compound, space group, functional, remark, formation energy [eV/atom]
V2CoAu, P4/mmm, MACE-MPA-0 (machine-learned potential), -, 0.04
Mn2FeNi3, Pmmm, DFT (PBEsol), doubtful, 0.02